First-principles data

| Crystal | Space group | Functional | Remark | Formation energy per atom [eV per atom] |
|---|---|---|---|---|
| monoclinic TiCo₂Se₃ | P2₁/m, monoclinic | DFT-HSE06 | doubtful: it includes the strain energy of another functional's geometry | -0.79 |